Calculated properties

| crystal | space group | case | functional | remark | result |
|---|---|---|---|---|---|
| monoclinic HfO2 | - | sulfur-for-oxygen substitution, lowest-energy configuration for each charge state | DD-r2SCAN | the supercell may bias an open shell's anisotropy; not checked against measurements | dΔE_f/dε for (001) in-plane biaxial strain (positive in tension), q = -1, εF = 0 at the VBM -310 meV/%; formation energy strain slope, uniaxial tension ∥ [100], q = -1, EF − E_VBM = 0 -78 meV/% |
| InGaZnO4 | P2/m | Si on Ga's site next to a vacancy of In, with its cations ordered, in its lowest form at each charge | HSEsol | the supercell may bias an open shell's anisotropy; not checked against measurements | dΔE_f/dε for (001) in-plane biaxial strain (positive in tension), q = -1, εF = 0 at the VBM 130 meV/%; formation energy strain slope, uniaxial tension ∥ [100], q = -1, EF − E_VBM = 0 40 meV/% |
| A-type La2O3 | - | carbon-for-oxygen substitution, lowest-energy configuration for each charge state | r²SCAN | the supercell may bias an open shell's anisotropy; not checked against measurements | rate of change of formation energy with (001) in-plane biaxial tensile strain at charge 0 -47 meV/%; strain derivative of the defect formation energy for uniaxial stress along [100] (tensile strain positive), charge state 0, minimum over defect orientations -15 meV/%; strain sensitivity of the defect formation energy under [100] uniaxial tensile stress, signed maximum over orientations (q = 0) 2 meV/% |
| theta-Al2O3 | C2/m | Mg on Al's site, in its lowest form at each charge | DD-r2SCAN | the supercell may bias an open shell's anisotropy; not checked against measurements | dΔE_f/dε for (001) in-plane biaxial strain (positive in tension), q = +1, εF = 0 at the VBM -152 meV/%; formation energy strain slope, uniaxial tension ∥ [100], q = +1, EF − E_VBM = 0 -32 meV/% |
| monoclinic Ga2O3 | - | complex of a nitrogen-for-oxygen substitution and the hydrogen interstitial, lowest-energy configuration for each charge state | r²SCAN | the pair may not be bound; the supercell may bias an open shell's anisotropy; not checked against measurements | dΔE_f/dε for (001) in-plane biaxial strain (positive in tension), q = +3, εF = 0 at the VBM -68 meV/%; formation energy strain slope, uniaxial tension ∥ [100], q = +3, EF − E_VBM = 0 58 meV/% |
| beta-Si3N4 | P6_3/m | chromium-for-silicon substitution, lowest-energy configuration for each charge state | HSE06 | the supercell may bias an open shell's anisotropy; not checked against measurements | rate of change of formation energy with (001) in-plane biaxial tensile strain at charge 0 -89 meV/%; strain derivative of the defect formation energy for uniaxial stress along [100] (tensile strain positive), charge state 0, minimum over defect orientations -48 meV/%; strain sensitivity of the defect formation energy under [100] uniaxial tensile stress, signed maximum over orientations (q = 0) -11 meV/% |
| ordered Hf0.5Zr0.5O2 | Pc | oxygen vacancy, atomically ordered alloy, global-minimum geometry for each charge state q | r²SCAN | the supercell may bias an open shell's anisotropy; not checked against measurements | dΔE_f/dε for (001) in-plane biaxial strain (positive in tension), q = +1, εF = 0 at the VBM 37 meV/%; formation energy strain slope, uniaxial tension ∥ [100], q = +1, EF − E_VBM = 0 -5 meV/% |
| MgO | Fm-3m | vacancy of Mg next to a vacancy of Mg, in its lowest form at each charge | HSEsol | the supercell may bias an open shell's anisotropy; not checked against measurements | lower bound over defect orientations of the formation energy change per unit tensile biaxial strain in the (001) plane, charge -2, Fermi level at VBM -102 meV/%; maximum dE_f/dε over defect orientations for biaxial tensile strain in the (001) plane, q = -2, EF at the VBM -92 meV/%; rate of change of the formation energy with uniaxial-stress tensile strain along [110], q = -2, Fermi energy at the valence band edge, lowest value over orientations -89 meV/%; max. dE_f/dε over orientations (uniaxial stress ∥ [110], tensile ε > 0, q = -2, EF = E_VBM) 4 meV/% |
| bixbyite In2O3 | - | iron-for-indium substitution, lowest-energy configuration for each charge state | DD-r2SCAN | the supercell may bias an open shell's anisotropy; not checked against measurements | lower bound over defect orientations of the formation energy change per unit tensile biaxial strain in the (001) plane, charge +1, Fermi level at VBM 80 meV/%; maximum dE_f/dε over defect orientations for biaxial tensile strain in the (001) plane, q = +1, EF at the VBM 95 meV/%; rate of change of the formation energy with uniaxial-stress tensile strain along [110], q = +1, Fermi energy at the valence band edge, lowest value over orientations -21 meV/%; max. dE_f/dε over orientations (uniaxial stress ∥ [110], tensile ε > 0, q = +1, EF = E_VBM) 78 meV/% |
| quartz (SiO2) | P3_221 | complex of a nitrogen-for-oxygen substitution and a phosphorus-for-silicon substitution, lowest-energy configuration for each charge state | r²SCAN | the supercell may bias an open shell's anisotropy; not checked against measurements | dΔE_f/dε for (001) in-plane biaxial strain (positive in tension), q = +1, εF = 0 at the VBM 37 meV/%; rate of change of the formation energy with uniaxial-stress tensile strain along [100], q = +1, Fermi energy at the valence band edge, lowest value over orientations 2 meV/%; max. dE_f/dε over orientations (uniaxial stress ∥ [100], tensile ε > 0, q = +1, EF = E_VBM) 33 meV/% |
| sinoite (Si2N2O) | - | titanium-for-silicon substitution, lowest-energy configuration for each charge state | DD-r2SCAN | the supercell may bias an open shell's anisotropy; not checked against measurements | dΔE_f/dε for (001) in-plane biaxial strain (positive in tension), q = -1, εF = 0 at the VBM -237 meV/%; formation energy strain slope, uniaxial tension ∥ [100], q = -1, EF − E_VBM = 0 -139 meV/% |
| anatase TiO2 | I4_1/amd | cobalt-for-titanium substitution, lowest-energy configuration for each charge state | HSE06 | the supercell may bias an open shell's anisotropy; not checked against measurements | dΔE_f/dε for (001) in-plane biaxial strain (positive in tension), q = -2, εF = 0 at the VBM -174 meV/%; formation energy strain slope, uniaxial tension ∥ [100], q = -2, EF − E_VBM = 0 -69 meV/% |
| rhombohedral perovskite LaAlO3 | - | nitrogen-for-oxygen substitution, lowest-energy configuration for each charge state | r²SCAN | rough, as the host's stress is far from linear; the supercell may bias an open shell's anisotropy; not checked against measurements | rate of change of formation energy with (001) in-plane biaxial tensile strain at charge 0 -50 meV/%; strain derivative of the defect formation energy for uniaxial stress along [100] (tensile strain positive), charge state 0, minimum over defect orientations -53 meV/%; strain sensitivity of the defect formation energy under [100] uniaxial tensile stress, signed maximum over orientations (q = 0) 18 meV/% |
| zircon (ZrSiO4) | - | complex of a fluorine-for-oxygen substitution and the hydrogen interstitial, lowest-energy configuration for each charge state | DD-r2SCAN | the supercell may bias an open shell's anisotropy; not checked against measurements | dΔE_f/dε for (001) in-plane biaxial strain (positive in tension), q = -1, εF = 0 at the VBM -81 meV/%; rate of change of the formation energy with uniaxial-stress tensile strain along [100], q = -1, Fermi energy at the valence band edge, lowest value over orientations -48 meV/%; max. dE_f/dε over orientations (uniaxial stress ∥ [100], tensile ε > 0, q = -1, EF = E_VBM) -29 meV/% |
| cubic Y2O3 | Ia-3 | F on O's site next to N on O's site, in its lowest form at each charge | DD-r2SCAN | the supercell may bias an open shell's anisotropy; not checked against measurements | lower bound over defect orientations of the formation energy change per unit tensile biaxial strain in the (001) plane, charge +1, Fermi level at VBM -57 meV/%; maximum dE_f/dε over defect orientations for biaxial tensile strain in the (001) plane, q = +1, EF at the VBM -17 meV/%; rate of change of the formation energy with uniaxial-stress tensile strain along [110], q = +1, Fermi energy at the valence band edge, lowest value over orientations -38 meV/%; max. dE_f/dε over orientations (uniaxial stress ∥ [110], tensile ε > 0, q = +1, EF = E_VBM) 1 meV/% |
| monoclinic ZrO2 | - | complex of a fluorine-for-oxygen substitution and a nitrogen-for-oxygen substitution, lowest-energy configuration for each charge state | HSE06 | the supercell may bias an open shell's anisotropy; unreliable, as a carrier is only weakly bound; not checked against measurements | dΔE_f/dε for (001) in-plane biaxial strain (positive in tension), q = -1, εF = 0 at the VBM -97 meV/%; formation energy strain slope, uniaxial tension ∥ [100], q = -1, EF − E_VBM = 0 -73 meV/% |